[RPBE//rev-vdW-DF2] reaction Al(iPr-amd)(CH3)* → Al(iPr-amd)* + CH3* on Cu(111), iPr-amd: N,N'-diisopropylacetamidinate (remark: this method puts whole depositions too far uphill): reaction energy for separately adsorbed reactants and products = 0.42 eV
[RPBE//rev-vdW-DF2] SiH2I2* ⟶ SiHI2* + H* at the Si-terminated (011) facet of RhSi (MnP structure type, lattice constants b < a < c) (remark: not checked against measurements): reaction energy for separately adsorbed reactants and products = -1.32 eV